Calculated properties

According to r2SCAN on HSE06 geometries, a missing zirconium atom (VZr) in monoclinic ZrO2 (space group P2_1/c) (charge -1, spin 1/2, about C1 symmetry, nucleus: Zr with 7 O at 2.03 to 2.29 Å, 3.13 Å from the atom with the most spin) (remark: the state is in doubt) has an e²qQ/h (⁹¹Zr) of 20.9 MHz and a net unpaired spin inside the atomic Voronoi polyhedron of 0.001 electrons.